With r2SCAN ΔSCF on r2SCAN+rVV10 geometries, we obtain for an F atom (bonded to C, and to Hf of the surface) of intact adsorbed CH2F2 on hydroxylated m-HfO₂(-111) with terminal and bridging OH coverages of 2.3 and 2.3 nm⁻² (adsorbate coverage of 0.76 per nm²) (remark: its lab check passed, but had no case like this) a F 1s BE (vs. E_vac of the adsorbate-free surface, one-point calibration to experiment) of 693.00 eV.